Q: What does TASK give for Si interstitial defect near the interface between SiO2 and the underlying Si3N4 (6.6 Å into the amorphous Si3N4 from interface 2, bonded to 4 N at charge +4, bonded to 1 H + 2 N + 1 Si at charge -2) (remark: one site in one model; shallow levels aren't counted; includes a wider rearrangement of the stack; the defect moves or rebonds away from this site)?
A: The lowest-formation-energy charge state with the Fermi level at the valence band edge of amorphous Si3N4 is 4 e and the thermodynamically stable charge state for E_F at the a-Si3N4 CBM is -2 e.